At the HSE level, Cd3Zn5S5Se3 [Cm] shows a theoretical largest spacing between adjacent energy levels near the Fermi level of 2.278 eV and a theoretical HOMO-LUMO gap of 2.278 eV. At the DD-RSH-CAM level, Sn substituting for Ge (site 2 of 2) in Ge2Si5 [I-4m2] (12.5% Sn) shows a theoretical largest spacing between adjacent energy levels near the Fermi level of 0.773 eV and a theoretical HOMO-LUMO gap of 0.773 eV.